Simulation summary

When SrCrF4 (strontium chromium fluoride) (C2/c, monoclinic) is calculated with r2SCAN+U, the magnitude of the Cr quadrupole coupling constant is 7.21 MHz and the highest ν_NQR(Cr) is 3.80 MHz.
We ran r2SCAN+rVV10 on the Ca-Nb-Rh compound CaNbRh (P4/nmm, tetragonal) and found that its bulk modulus B0 is 74 GPa.
When RaLa2PdO5 (radium lanthanum palladium oxide) (P4/mbm, tetragonal) is calculated with r2SCAN + spin-orbit coupling, the r²SCAN energy gap with spin-orbit interaction is 2.71 eV.
When the Ni-Pd-Ga compound Ni3Pd2Ga8 (Cmmm, orthorhombic) is calculated with r²SCAN, the avg. Bader charge (Ni) is -0.47 e, the avg. Bader charge (Pd) is -0.86 e and the avg. Bader charge (Ga) is 0.39 e.
When Rb2K4Zn2O5 (C2/m) is calculated with r²SCAN, the O 2p PDOS per atom integrated over occupied states is 5.4 and the centroid of the occupied O 2p PDOS (E_VBM = 0) is -1.24 eV.
We ran r2SCAN shifted to the HSE06 gap on AgPbPuO5 (silver lead plutonium oxide) (C2/c, monoclinic) and found that its calculated absorption threshold measured from the band-gap energy is 0.04 eV, its direct absorption onset at α = 10 μm⁻¹ is 2.21 eV, its α_dir(589 nm) is 1.9 per μm and its ideal solar cell efficiency for a 0.5 μm thick absorber with direct absorption only is 20.6 %.
When Rb2ReBr5F (I4mm) is calculated with r2SCAN+rVV10, the average Bader volume of Rb is 28.8 Å³, the average Bader volume of Re is 14.2 Å³, the average Bader volume of Br is 35.9 Å³ and the average Bader volume of F is 19.9 Å³.
We ran r2SCAN+U on Sr2GdWO6 (strontium gadolinium tungsten oxide) (C2/m, monoclinic) and found that its effective mass of holes at 3° to the c-axis is 3.1 mₑ, its hole eff. mass (b direction) is 3.2 mₑ and its hole effective mass at 3 degrees from the direction perpendicular to the bc plane is 30 mₑ.